NdFeSi [P4/nmm] was studied in r2SCAN, where its interband ε2 (3 eV) equals 10 and its interband ε2 (5 eV) equals 9.4. LiPuClF4 [C2/m] was studied in r2SCAN, where its volume equals 17.0 Å³/atom.